{"formula": "monoclinic hafnium(IV) oxide", "case": "Sn substituting for Hf adjacent to the O vacancy, in its lowest form at each charge", "xc": "r2SCAN meta-GGA", "remark": "the supercell may bias an open shell's anisotropy; not checked against measurements", "biaxial strain coefficient of the formation energy ((001) plane, tensile strain positive) in charge state -1, Fermi energy at the valence-band maximum [meV/%]": -90, "formation energy change per unit tensile strain under [100] uniaxial stress, q = -1, EF at the valence band maximum [meV/%]": -58}
{"formula": "β-gallium sesquioxide", "case": "Ag substituting for Ga, in its lowest form at each charge", "xc": "r2SCAN meta-GGA", "remark": "the supercell may bias an open shell's anisotropy; not checked against measurements", "dE_f/dε for biaxial strain in the (001) plane, tension positive, q = 0 [meV/%]": -122, "∂E_form/∂ε for [100] uniaxial loading with free lateral relaxation, tensile strain positive, charge 0 [meV/%]": -22}